Simulation summary

We ran rev-vdW-DF2 on molybdenum(IV) telluride (No. 205) (P = 1.5 GPa) and found that its density of states within about 0.4 eV of the Fermi energy is 0.704 states/eV per atom, its spin polarisation in the vicinity of the Fermi level is -39.94 % and its max. atomic spin moment m_s is 1.707 μB.